According to PBEsol+SOC, tetragonal Pd$_{2}$PuSi$_{2}$ (100) (space group No. 139) (8.1 Å film) (remark: not the ground state) has a net magnetization of 1.02 μB/atom.

At the HSE06 level, tetragonal iron indium sulfide (FeIn$_{2}$S$_{4}$) (space group No. 121) shows a net magnetization of 0.57 μB/atom.